{"compound": "exchange reaction SiCl4(g) + Zn(C2H5)2(g) → SiCl3CH2CH3(g) + Zn(C2H5)Cl(g)", "method": "ωB97X-D3(BJ)", "r(Si–Cl) of the reacting bond in the first reactant [Å]": 2.02, "Mayer bond order of the reacting Si-Cl bond in the first reactant": 1.25, "Si partial charge in the first reactant (Hirshfeld scheme) [e]": 0.34, "reacting Zn-C bond distance in reactant 2 [Å]": 1.96, "Mayer bond index for the Zn-C bond that reacts in the second reactant": 0.97, "q(Zn) (Hirshfeld, second reactant) [e]": 0.48}
{"compound": "the transition state of the gas-phase silylation PtCl2(CO)2 + Si2H6 → Pt(SiH3)Cl(CO)2 + SiH3Cl", "system": "singlet path, step 1 of 2", "method": "ωB97X-D3(BJ)", "Si-Cl internuclear distance for the bond formed in going from reactants to products [Å]": 3.07, "Mayer bond index of the Si-Cl bond that the reaction creates": 0.06}
{"compound": "the gas-phase oxidative addition RhCp(CO) + SiH2Cl2 → Rh(SiH2Cl)CpCl(CO)", "method": "ωB97X-D3(BJ)", "Si···Cl separation in the product after cleavage of this bond [Å]": 2.77, "Mayer bond order (MBO) of the cleaved Si–Cl bond in the product": 0.17, "new Rh–Si bond length in the product [Å]": 2.30, "Mayer bond order (MBO) of the newly formed Rh–Si bond in the product": 0.82, "new Rh–Cl bond length in the product [Å]": 2.34, "Mayer bond order (MBO) of the newly formed Rh–Cl bond in the product": 0.83}
{"compound": "transition state (TS) of SiCl3(CH2CH2CH3)(g) + Si(NH2)4(g) → SiCl2(NH2)(CH2CH2CH3)(g) + SiCl(NH2)3(g)", "system": "singlet path; second reactant: a molecular model of an amino group; surface modeled: silicon nitride", "method": "ωB97X-D3(BJ)", "length of the developing silicon–chlorine bond [Å]": 2.69, "MBO of the forming Si–Cl bond": 0.35}